First-principles data

When a Ru_{Ti} center in rutile TiO₂ (charge +2, spin 1, about C2 symmetry, nucleus: Ti with 6 O at 1.89 to 2.13 Å, 3.66 Å from the atom with the most spin, mean of 2 alike) is calculated with HSE06 (remark: not checked against measurements; the sign means little, as η is near 1), the quadrupole coupling eQVzz/h of ⁴⁷Ti is 25.3 MHz and the field-gradient asymmetry η is 0.95.